Simulation summary

rev-vdW-DF2 predicts that MoO2Br2_ads → MoO2Br_ads + Br_ads on silicon-terminated Mo5Si3(110) (remark: this method puts whole depositions too far uphill) has a reaction energy (each species adsorbed separately) of -0.78 eV. optB88-vdW//rev-vdW-DF2 predicts that the reaction BH3* + Cl* → BH2* + HCl* on Rh(211) precovered with 5.6 Cl per nm² (1.07 nm² cell) (remark: not checked against measurements) has a reaction energy (each species adsorbed separately) of 0.11 eV. r2SCAN+rVV10 gives the reaction F* + H* → HF(g) (recombinative desorption) at two neighbouring top atoms (C-F and C-H) on otherwise hydrogen-terminated diamond (111) (slab area 0.88 nm² per cell) (remark: not checked against measurements; a structure isn't fully relaxed) a reaction energy (to the separated products) of 3.50 eV. rev-vdW-DF2 on r2SCAN+rVV10 geometries predicts that the reaction Ga-O + H2O → Ga-OH + H-O of one molecule with one Ga-O bond in amorphous InGaZnO4 (at one 1.87 Å bond picked as typical, with the attacked Ga bonded to 5 O, and the leaving O to 1 Ga, 2 Zn and 1 In at angles of 103°, 106° and 131° to the bond) (remark: the same calculation in r2SCAN+rVV10 missed its lab check on reaction energies; a learned potential made the glass; other bonds change too; the search is unsure in glasses with a metal; the attacked bond doesn't fully break) has a reaction energy (from the free gas and the empty glass, negative if favourable) of 0.41 eV. HSE06-D3(BJ)//r2SCAN+rVV10 gives the etch step (*Si)Si(OH)3 + H2O(g) + NH3(g) → *SiH + NH3(g) + Si(OH)4(g) (H2O breaking the last Si-Si back bond, with NH3 as the proton's relay; once the site has reacted with 2 H2O) on (110) surface of silicon with every outermost atom terminated by a single hydrogen atom (supercell cross-section 1.25 nm²) (remark: not checked against measurements; may include the relief of strain in an etched pit) a reaction energy (from the separated reactants to the separated products) of -2.23 eV, a reaction energy (from the separated reactants to the adsorbed products, before desorption) of -3.07 eV and a desorption energy of both gaseous products of 0.84 eV. optB88-vdW//rev-vdW-DF2 predicts that the SiH3Cl* → SiH2Cl* + H* step on IrSi(011) with Si termination, axes b < a < c, and 8.9 Cl per nm² preadsorbed (cell cross-section 1.57 nm^2) (remark: not checked against measurements; the layer rearranges into a higher form than its reference, and a lower one may exist) has a reaction energy (each species adsorbed separately) of -0.83 eV. RPBE//rev-vdW-DF2 gives the surface reaction CH2CHCHO* + O* ⟶ CH2CHCO* + OH* on the Ni(111) slab (remark: not checked against measurements) a reaction energy (each species adsorbed separately) of 0.24 eV. r2SCAN+rVV10//rev-vdW-DF2 gives the dissociation of adsorbed CH3C(CH2)(CH3)NH2 into adsorbed CH3C(CH)(CH3)NH2 and H on W(110) (remark: not checked against measurements) a reaction energy (each species adsorbed separately) of -0.89 eV. rev-vdW-DF2//r2SCAN+rVV10 predicts that the reaction Cl* + H* → HCl(g) (recombinative desorption) at neighbouring atoms of two dimers in one row (Si-Cl and Si-H) on otherwise clean Si(001)-(2×1) with one Sb substituent in the nearest equivalent top site unbonded to the site (periodic surface cell, 2.36 nm²) (remark: not checked against measurements) has a reaction energy (to the separated products) of 2.44 eV. RPBE//rev-vdW-DF2 gives CH3OH* → CH2OH* + H* on Cp-precovered Ru(0001) (1.9 Cp/nm²) (cell cross-section 1.59 nm^2) (remark: not checked against measurements) a reaction energy (each species adsorbed separately) of 0.04 eV. RPBE//rev-vdW-DF2 predicts that the surface step N2H4* + Cl* → NH2NH* + HCl* on an Ir(111) slab carrying 7.8 preadsorbed Cl atoms per nm² (cell cross-section 1.03 nm^2) (remark: not checked against measurements; the layer rearranges into a higher form than its reference, and a lower one may exist; the search may have missed a lower arrangement of the layer) has a reaction energy (each species adsorbed separately) of 0.28 eV. r2SCAN+rVV10 gives the etch step COF2(g) → COF (on 1 Al and 1 N) + F (on 1 Al), with the surface's Al-N formed, and Al-N parted (COF2 breaking its C-F bond) on pristine AlN(10-10) (supercell cross-section 0.93 nm²) (remark: not checked against measurements; crowded by its periodic images) a reaction energy (from the separated reactants to the product) of -5.23 eV. r2SCAN+rVV10 gives the etch step HBr(g) → Br (on 1 Zr) + H (on 1 O) (HBr splitting its H-Br bond, starting over Zr and O) on fluorinated monoclinic ZrO2(001), with 7.5 bridging F per nm² (supercell cross-section 1.07 nm²) (remark: not checked against measurements) a reaction energy (from the separated reactants to the product) of -1.33 eV. rev-vdW-DF2 predicts that CF2CCHC(CF2)OH(ads) → CF2CCHC(CF2)O(ads) + H(ads) on Al/Cu-terminated θ-CuAl2(101) (remark: not checked against measurements) has a reaction energy (each species adsorbed separately) of -0.89 eV. RPBE//r2SCAN+rVV10 gives the reaction O-Y(C5H5)2* + H2O → O-Y(C5H5)(OH)* + CpH (co-reactant's ligand exchange; following O-H* + YCp3 → O-Y(C5H5)2* + CpH; the grafted Y is bonded to one O and one OH of the surface) on α-cristobalite SiO2(101) surface with 4.9 single silanol groups/nm² (slab area 1.63 nm² per cell) (remark: not checked against measurements) a reaction energy (from the separated reactants to the separated products) of 0.18 eV, a reaction energy (from the separated reactants to the separated products, at the best site found) of -0.84 eV, a reaction energy (from the separated reactants to the adsorbed products, before desorption) of -0.08 eV and a desorption energy of the gaseous product of 0.26 eV. rev-vdW-DF2 predicts that the reaction HfHCp(NH)* → HfH(NH)* + (Cp)* on Hf/N-terminated HfN(100) (remark: this method puts whole depositions too far uphill) has a reaction energy (each species adsorbed separately) of 1.02 eV. HSE06-D3(BJ)//r2SCAN+rVV10 predicts that the reaction C2H5* → H* + C2H4(g) (β-hydride elimination; the group's β H atom goes to a surface As atom that is three or more bonds from its site) at two bonded surface atoms (In-C2H5 and bare As) on otherwise clean (110)-oriented InAs surface (periodic surface cell, 1.57 nm²) (remark: not checked against measurements; its electronic state is in doubt; the initial surface has a lower form) has a reaction energy (to the separated products) of 0.80 eV and a reaction energy (to the adsorbed products, before desorption) of 0.22 eV. rev-vdW-DF2 predicts that CH3CH(CH3)NCHCHNC(CH2)CH3_ads → CH3C(CH2)NCHCHNC(CH3)CH3_ads + H_ads on aluminum-terminated NiAl(100) (remark: not checked against measurements) has a reaction energy (each species adsorbed separately) of -0.24 eV. rev-vdW-DF2 on r2SCAN+rVV10 geometries predicts that the reaction B-C + HBr → B-Br + H-C of one molecule with one B-C bond in amorphous Si28B24N54C8H10 cell representing SiBCN with 8 at.% H (for one 1.72 Å bond picked to give a low-energy transition state, where C bonded to 4 B (at 87°, 109° and 119° to the bond) is displaced from B bonded to 1 N and 2 C) (remark: the same calculation in r2SCAN+rVV10 missed its lab check on reaction energies; the glass is a bond-switching model; this glass's gap and easiest reactions may be those of defects; the molecule splits at another bond first) has a reaction energy (from the free gas and the empty glass, negative if favourable) of -0.70 eV. optB88-vdW//rev-vdW-DF2 predicts that the reaction CuI* + Al* → AlI* + Cu* on Al/Cu-terminated η2-CuAl(001) (axes b < c < a) (remark: this method puts whole depositions too far uphill) has a reaction energy (each species adsorbed separately) of 0.41 eV. rev-vdW-DF2 gives the reaction O2* → 2 O* on Si-terminated ZrSi2(021) (axes c < a < b) (remark: not checked against measurements) a reaction energy (each species adsorbed separately) of -4.96 eV. rev-vdW-DF2 predicts that the reaction of adsorbed H2O with adsorbed iodine to form adsorbed HI and adsorbed OH on Mo/Si-terminated tetragonal MoSi2(110) (remark: not checked against measurements) has a reaction energy (each species adsorbed separately) of 0.81 eV. RPBE//rev-vdW-DF2 predicts that the reaction Zn(C2H5)(acac)* → Zn(acac)* + C2H5* on Co(0001) (acac: acetylacetonate) (remark: this method puts whole depositions too far uphill; a bond is so stretched that an adsorbate may be little more than its pieces) has a reaction energy (each species adsorbed separately) of -0.96 eV. r2SCAN on r2SCAN+rVV10 geometries predicts that the reaction Si-O + HCl → Si-Cl + H-O of one molecule with one Si-O bond in borophosphosilicate glass (BPSG) with 3 B and 2 P atoms per 14 Si atoms (Si28B6P4O75 cell) (minimum from a search over such bonds) (remark: the same calculation in r2SCAN+rVV10 missed its lab check on reaction energies; the glass is a bond-switching model) has a reaction energy (from the free gas and the empty glass, negative if favourable) of -0.01 eV. rev-vdW-DF2 on r2SCAN+rVV10 geometries gives the reaction Si-O + H2 → Si-H + H-O of one molecule with one Si-O bond in amorphous SiOₓ with x = 1.75 (modelled as Si40O70) (at one 1.65 Å bond picked for a low transition state, with the attacked Si bonded to 2 O and 2 Si, and the leaving O to 2 Si at an angle of 146° to the bond) (remark: the same calculation in r2SCAN+rVV10 missed its lab check on reaction energies; the glass is a bond-switching model) a reaction energy (from the free gas and the empty glass, negative if favourable) of 1.33 eV. RPBE//rev-vdW-DF2 gives the reaction CH3NC* → CH3N* + C* on Sc/Si-terminated ScSi(010) (axes c < a < b) (remark: not checked against measurements) a reaction energy (each species adsorbed separately) of 0.86 eV. r2SCAN on r2SCAN+rVV10 geometries gives the reaction Si-O + H2S → Si-SH + H-O of one molecule with one Si-O bond in hybrid organosilica glass (SiCOH) with CH2 substituted for one in four bridging oxygens (simulation cell Si32C16O48H32) (single site chosen for a low-energy product: bond length 1.62 Å, Si under attack with 4 O neighbors, departing O with 2 Si neighbors and a bond angle of 131°) (remark: the same calculation in r2SCAN+rVV10 missed its lab check on reaction energies; the glass is a bond-switching model) a reaction energy (from the free gas and the empty glass, negative if favourable) of 0.61 eV. r2SCAN+rVV10//rev-vdW-DF2 predicts that the reaction Si2H6* → SiH3SiH2* + H* on Si-terminated Mo3Si(110) precovered with 3.7 N(CH3)2 per nm² (1.35 nm² cell) (remark: not checked against measurements; the layer rearranges into a higher form than its reference, and a lower one may exist; an adsorbate has partly split; an adsorbed state may be short-lived; the search may have missed a lower arrangement of the layer) has a reaction energy (each species adsorbed separately) of -0.35 eV. r2SCAN+rVV10 predicts that the etch step (*Ge)2(*GeCl)SiCl + H(g) → (*Ge)2SiHCl + *GeCl• (H• breaking the Si-Ge dimer bond, from the Si side) on Si0.5Ge0.5(100)-(2×1):Cl (one Cl per dimer atom) (initial Si coordination: Cl at 2.04, Ge at 2.38, Ge at 2.39, Ge at 2.46 Å, bond broken: 2.46 Å, lateral cell area 1.22 nm²) (remark: not checked against measurements; one random arrangement of the alloy) has a reaction energy (from the separated reactants to the product) of -1.50 eV. HSE06-D3(BJ)//r2SCAN+rVV10 gives the etch step SF4(g) → F (on 1 Ti) + SF3 (on 1 O), with the surface's Ti-O parted (SF4 breaking its S-F bond) on bare anatase TiO2(001) (1.28 nm² cell) (remark: not checked against measurements; the surface is metastable, as it has a lower form) a reaction energy (from the separated reactants to the product) of -2.51 eV. optB88-vdW//rev-vdW-DF2 gives the reaction Ni(CH3C(O)CHC(CH2)O)(acac)* → Ni(acac)* + CH3C(O)CHC(CH2)O* on Ni/Si-terminated NiSi(010) (axes b < a < c) (acac: acetylacetonate) (remark: this method puts whole depositions too far uphill) a reaction energy (each species adsorbed separately) of -0.77 eV. rev-vdW-DF2 gives CoCl2* dissociation into CoCl* and Cl* on Si-terminated CoSi2(111) with 10.8 preadsorbed H atoms per nm² (cell cross-section 1.12 nm^2) (remark: this method puts whole depositions too far uphill) a reaction energy (each species adsorbed separately) of -0.42 eV.